1. gaseous Al(EtCp)Me2, name: (ethylcyclopentadienyl)dimethylaluminium: binary-encounter-Bethe (BEB) theory on G0W0 levels//ωB97X-D3(BJ) (remark: not checked against measurements) total electron-impact ionization cross section at 10 eV 0.544 Å², total electron-impact ionization cross section at 12 eV 1.70 Å², total electron-impact ionization cross section at 15 eV 4.75 Å², total electron-impact ionization cross section at 20 eV 11.1 Å², total electron-impact ionization cross section at 30 eV 19.9 Å², total electron-impact ionization cross section at 50 eV 26.7 Å²
2. hexagonal BN, beryllium–beryllium complex (Be_B–Be_B), charge state -1, total spin S = 1/2, near-C2 symmetry, experimental lattice constants: PBEsol on HSE06 geometries net spin on all the B atoms 0.04 electrons, net spin on all the Be atoms 0.04 electrons, net spin on all the N atoms 0.92 electrons
3. bare θ-TaN(0001), ending in Ta, surface Ta atom (bonded to 3 N, and to 2 Cl of the adsorbate; level with the adsorbate-free surface's top heavy atom; one of 2 alike) beside reacted MoCl5 (split into Cl2Mo (on Ta) and 3 × Cl (on Ta)), surface coverage 1.12 nm⁻²: PBEsol ΔSCF on r²SCAN+rVV10 geometries (remark: its lab check passed, but had no case like this; the surface is metastable, as it has a lower form; its calibration, in a metal, may not carry over; other products may be lower) core-level Ta 4f7/2 binding energy (from the Fermi level, calibrated to one measured line) 23.01 eV
4. Ge(100)-(2×1), with one H on each dimer atom, etch step (*Ge)2GeBr2 + HBr(g) → (*Ge)GeBr3 + *GeH (HBr breaking the Ge-Ge back bond; once the site has reacted with 1 HBr), 1.28 nm² cell: r²SCAN+rVV10 (remark: its k-points omit Γ, so the gap may be too wide) highest occupied level of the slab (before the step, relative to vacuum) -5.23 eV, lowest unoccupied level of the slab (before the step, relative to vacuum) -3.74 eV, highest occupied level of the slab (after the step, with any gaseous product gone, relative to vacuum) -5.46 eV, lowest unoccupied level of the slab (after the step, with any gaseous product gone, relative to vacuum) -4.12 eV
5. cubic Al3Sc in Pm-3m, no. 221, vacancy-assisted bismuth migration, on the Al sublattice, in a pair with one Al vacancy: r2SCAN meta-GGA Bader charge of Bi (at the transition state) -1.29 e, magnetic moment of Bi (at the transition state) 0 μB, relaxation volume (at the transition state) 15.1 Å³, shortest Bi-Sc distance (at the transition state) 2.90 Å, shortest Bi-Al distance (at the transition state) 3.00 Å
6. Ni (111) surface, no adsorbates, etch step CH3F(g) → CH3 (on 3 Ni) + F (on 3 Ni) (CH3F breaking its C-F bond), 0.83 nm² surface cell: rev-vdW-DF2//r²SCAN+rVV10 (remark: not checked against measurements) adsorption energy before reaction (negative if bound) -0.18 eV, reaction energy (from the separated reactants to the product) -0.98 eV
7. SiMe3Cl adsorbed on fluorinated bixbyite Y2O3(111), with 9.3 F per nm², coverage 0.52 per nm², reacted: split into SiC3H9 (on O) and Cl (on Y), 1 Si-Cl bond opened: RPBE-D3//r²SCAN+rVV10 (remark: not checked against measurements; one of several forms of this termination; other products may be lower) reactive adsorption energy from the gas (negative if exothermic) -1.34 eV
8. bixbyite In2O3 in Ia-3, Mg on In's site next to Si on In's site, charge +1, spin 1/2, on the In site with 6 O at a mean 2.18 Å and the In site with 6 O at a mean 2.19 Å, about C1 symmetry, nucleus: O with 1 Si at 1.68 Å and 1 In at 2.34 Å, 2.62 Å from the atom with the most spin: HSE06 hybrid DFT (remark: a lower, rearranged state exists) principal ¹⁷O hyperfine value (smallest in size) 4.82 MHz, principal ¹⁷O hyperfine value (middle in size) 5.08 MHz, principal ¹⁷O hyperfine value (largest in size) -28.8 MHz, core-polarization part of the isotropic ¹⁷O hyperfine coupling 9.38 MHz
9. wurtzite AlN in P63mc, S on N's site next to S on N's site, in its lowest form at each charge: DD-r²SCAN (remark: not checked against measurements) relaxation volume (charge 0) 28.1 Å³, slope of the formation energy with tensile biaxial strain in the (001) plane (charge 0) -481 meV/%, slope of the formation energy with tensile strain under uniaxial stress along [100] (charge 0, minimum over orientations) -210 meV/%, slope of the formation energy with tensile strain under uniaxial stress along [100] (charge 0, maximum over orientations) -139 meV/%
10. bare (10-10) face of GaN, O atom (bonded to C, and to Ga of the surface) of intact adsorbed CoCp(CO)2, surface coverage 1.01 nm⁻²: PBEsol ΔSCF on r²SCAN+rVV10 geometries (remark: not checked against measurements) core-level O 1s binding-energy shift (relative to O bonded to C in gaseous CoCp(CO)2) -2.19 eV
11. a-InGaZnO (In:Ga:Zn = 2:1:1), In atom (bonded to 5 O; 2.99 Å from the defect) at interstitial H (charge -1; as a hydroxyl; nearest metals Zn at 2.6 Å, In at 2.7 Å, In at 3.0 Å, In at 3.1 Å and In at 3.1 Å): r2SCAN meta-GGA (remark: not checked against measurements; a learned potential made the glass; metals trap two of the electrons, and in HSE06 such forms are almost never as stable as charge +1; includes a lasting rearrangement of the glass; without the cell's charged background, about 0.2 eV higher per unit of positive charge; with the core hole its sign may differ) initial-state In 1s binding-energy shift (relative to its element's mean in the defect-free film) -0.07 eV, initial-state In 1s binding-energy shift (relative to the same atom without the defect) 0.03 eV
12. restructured C54 TiSi2(001) with 0.6 O nm⁻² adsorbed on the initially bare surface, reaction 1/2 O2(g) → O(surface), 1.57 nm² surface cell: RPBE//r²SCAN+rVV10 (remark: not checked against measurements; a rebuilt layer, which a real surface needn't reach) mean reaction energy (from zero up to this coverage) -3.81 eV
13. a-InGaZnO (In:Ga:Zn = 1:1:2), O atom (bonded to 1 In, 1 Ga and 2 Zn; to 1 Ga and 2 Zn without the defect; 3.65 Å from the defect) at an O vacancy (charge +2; the missing O was bonded to 2 In and 2 Zn; nearest metals Zn at 1.8 Å, In at 2.3 Å, In at 2.3 Å, Zn at 2.8 Å and Ga at 3.3 Å): HSE06 on r²SCAN geometries (remark: such values missed their lab check; a learned potential made the glass) quadrupole coupling C_Q of ¹⁷O -1.60 MHz
14. a shorted capacitor of wurtzite Ga0.67Sc0.33N (0001) between B-ended TiB2(0001) electrodes, 8 cation planes thick, ordered alloy with zigzag chains of the rarer cation, AlB2-type TiB2 strained to fit the film, single domain: RPBE on r²SCAN+rVV10 geometries (remark: the same calculation in r2SCAN+rVV10 missed its lab check; the electrode is strained by up to 5.3%; an electrode reconstructed; an interface reacted; includes any change in the interface's bonding) change in the electron barrier on polarization switching (pointing away from the electrode minus toward it) -0.88 eV
15. W self-diffusion along the coincidence interface of W(001) with TiN(001), coincidence-site match of 8:9 surface cells, θ = 45°, TiN strain -0.2%, -0.2%: r2SCAN meta-GGA (remark: this method missed its lab check; an idealized interface) migration barrier of the W vacancy (along [010]) 2.91 eV, migration barrier of the W vacancy (along [-100]) 2.91 eV
16. H2O attack on the Si–Si bond of the silicon model cluster SiH3–SiH3 in aqueous solution, extra explicit H2O: 4, medium: pure water, mechanism: associative: LC-ωPBE-D3(BJ)/SMD//B3LYP-D4 (remark: this method missed its lab check; the change with temperature is unreliable) log10 of the Eyring rate per bond in s⁻¹ (80 °C, in pure water) -8.8, log10 of the Eyring rate per bond in s⁻¹ (160 °C, in pure water) -6.3
17. ferroelectric orthorhombic HfO2, magnesium atom occupying a hafnium lattice site, N↑ − N↓ equivalent to 0 μB at q = 0 and 1 μB at q = -1: HISS (remark: one charge is never the lowest (negative U); one vibration describes it poorly; such values missed their lab check) effective phonon energy (charge 0, along the 0/-1 configuration coordinate) 82 meV, Huang Rhys factor (charge -1, from the geometry of charge 0) 130, effective phonon energy (charge -1, along the 0/-1 configuration coordinate) 36 meV
18. zinc-blende ZnS, vacancy–sodium complex (Va_Zn–Na_Zn), charge -1, atom: S with 1 S at 2.11 Å, 2 Zn at 2.40 Å and 1 Na at 2.61 Å, 2.0 Å from the defect: r²SCAN ΔSCF (remark: such values missed their lab check, which had only other elements) core-level S 2p binding-energy shift (relative to the perfect crystal) 0.46 eV, initial-state part of the S 2p shift (relative to the perfect crystal) 0.39 eV, final-state (screening) part of the S 2p shift (relative to the perfect crystal) 0.07 eV
19. Al3O3N glass, reaction Al-N + NH3 → Al-NH2 + H-N of one molecule with one Al-N bond, at one 1.88 Å bond picked for a low transition state and for a low product, with the attacked Al bonded to 4 O and 1 N, and the leaving N to 4 Al at angles of 89°, 109° and 110° to the bond: transition-state theory on r²SCAN+rVV10 (remark: not checked against measurements; a learned potential made the glass; other bonds change too; the search is unsure in glasses with a metal; includes the molecule's move from another atom, where it may react more easily; the attacked bond doesn't fully break; no tunnelling or back reaction) log10 of the rate constant in s⁻¹ (once the molecule is beside the bond, 400 °C) 7.5, log10 of the rate constant in s⁻¹ (once the molecule is beside the bond, 900 °C) 9.9
20. 5-layer WSe2 film, AbA–CaC–BcB–AbA–BaB stacked from the bottom, stacking sequence read from the bottom up, capital letters denote anions: optB86b-vdW (remark: not checked against measurements; sensitive to the choice of valence shells) interlayer binding energy (per interface) 24.98 meV/Å²
21. amorphous In-Ga oxide (In:Ga = 1:1), O atom (bonded to 3 In; 3.41 Å from the defect) at an O vacancy (charge +2; the missing O was bonded to 3 In and 1 Ga; nearest metals In at 2.1 Å, Ga at 2.2 Å, In at 2.3 Å, In at 2.6 Å and Ga at 3.4 Å): r2SCAN meta-GGA (remark: not checked against measurements; a learned potential made the glass; without the cell's charged background, about 0.2 eV higher per unit of positive charge; with the core hole its sign may differ) initial-state O 1s binding-energy shift (relative to its element's mean in the defect-free film) -0.17 eV, initial-state O 1s binding-energy shift (relative to the same atom without the defect) 0.09 eV
22. SiO2(101) (α-cristobalite, single SiOH: 4.9 nm⁻²), surface O atom (bonded to Si, and to Si of the adsorbate; 0.3 Å below the adsorbate-free surface's top heavy atom) beside the adsorbed product of the step O-SiH2Me* + O3 → O-SiHMe(OOOH)* (earlier: SiH3Me binds at O-H and loses H as H2), surface coverage 0.61 nm⁻²: r²SCAN on r²SCAN+rVV10 geometries (remark: the product may have lower forms) Bader charge of O (ground state) -1.64 e, Bader charge of O (with the core hole, counting its charge) -0.92 e
23. HfZrO4 in Pc, N on O's site next to Y on Hf's site, polar orthorhombic phase, Hf and Zr in alternate (001) planes, charge +3, at a 3-fold site of O, C1 symmetry, local vibrational mode: the highest of 2: r2SCAN meta-GGA (remark: its lab check passed, but had no case like this) harmonic wavenumber 1132 cm-1, harmonic wavenumber (¹⁵N in place of ¹⁴N at the defect's N) 1111 cm-1, harmonic wavenumber (¹⁸O in place of ¹⁶O at an O 1.34 Å from the defect's N) 1112 cm-1
24. ZrO2:Ti (Pca2₁, Ti on 12.5% of cation sites), Zr28Ti4O64 SQS (one configuration), (001) film strained biaxially by 0%, collective polarization reversal, anions crossing the cation planes, Pbcm-mediated: DFT-LDA (remark: not checked against measurements) switching barrier 102.7 meV per formula unit, energy of the reversed state relative to the start, with the dopants left in place 0.0 meV per formula unit, spontaneous polarization (half the charge switched along c) 67.3 μC/cm²